Computed values

Cl on O's site in amorphous In-Ga-Zn oxide (In:Ga:Zn = 4:2:3), charge -1, as a chloride ion, with two electrons trapped near it, with Cl bonded to In at 2.66 Å, In at 2.75 Å, In at 2.78 Å, In at 2.81 Å, In at 2.97 Å by DFT (r2SCAN) (remark: a learned potential made the glass; in a larger cell the conduction band may take its electrons) → highest harmonic wavenumber of the defect's atoms, with the host held 250 cm-1, Bader charge of that Cl -0.72 e
Cl interstitial defect in amorphous In₂O₃, charge -1, as a chloride ion, with Cl bonded to In at 2.46 Å, In at 2.93 Å by DFT (r2SCAN) (remark: a learned potential made the glass) → highest harmonic wavenumber of the defect's atoms, with the host held 263 cm-1, Bader charge of that Cl -0.66 e
fluorine interstitial in melt-quenched amorphous InGaZnO₄ (270 K/ps), q = -1, In–F–In bridging fluoride, bond lengths 2.09 and 2.26 Å by DFT (r2SCAN) (remark: a learned potential made the glass) → highest harmonic wavenumber of the defect's atoms, with the host held 415 cm-1, Bader charge of that F -0.79 e
oxygen interstitial (O_i) in amorphous In-Ga oxide with In:Ga = 1:2, charge -2, as an oxide ion, with O bonded to Ga at 1.92 Å, In at 2.04 Å, In at 2.06 Å by DFT (r2SCAN) (remark: a learned potential made the glass) → highest harmonic wavenumber of the defect's atoms, with the host held 645 cm-1, Bader charge of that O -1.30 e